Calculated properties

Within DFT-HSE06, a pair made of N substituting for C and Cl substituting for C in 4H-silicon carbide (4H polytype, charge +1, spin 1/2, on the hexagonal site of C and the hexagonal site of C, about C1 symmetry, nucleus: C with 4 Si at 1.87 to 1.89 Å, 4.36 Å from the atom with the most spin) is found to have a smallest-magnitude principal component of the carbon-13 HFC tensor of 19.6 MHz, a ¹³C hyperfine tensor eigenvalue with the second-largest absolute value of 19.7 MHz, an A(¹³C) principal value (largest in magnitude) of 23.4 MHz and a core-polarization contribution to the ¹³C isotropic hyperfine coupling constant of -0.75 MHz. A pair made of Si substituting for B and C substituting for B in h-boron nitride (at the measured lattice, charge +1, spin 1/2, about C1 symmetry, nucleus: C with 3 N at 1.34 to 1.38 Å, part of the defect, 2.66 Å from the atom with the most spin) was studied in DFT-HSE06, where its smallest-magnitude principal component of the carbon-13 HFC tensor equals -0.45 MHz, its ¹³C hyperfine tensor eigenvalue with the second-largest absolute value equals -1.97 MHz, its A(¹³C) principal value (largest in magnitude) equals 9.74 MHz and its core-polarization contribution to the ¹³C isotropic hyperfine coupling constant equals -4.51 MHz. Within DFT-HSE06, a pair made of a C vacancy and a substitutional Al atom in diamond (carbon) (charge -1, spin 1, about D3d symmetry, nucleus: C with 4 C at 1.52 to 1.55 Å, 1.52 Å from the atom with the most spin, mean of 6 alike) is found to have a smallest-magnitude principal component of the carbon-13 HFC tensor of -3.69 MHz, a ¹³C hyperfine tensor eigenvalue with the second-largest absolute value of -4.86 MHz, an A(¹³C) principal value (largest in magnitude) of -5.05 MHz and a core-polarization contribution to the ¹³C isotropic hyperfine coupling constant of 0.35 MHz.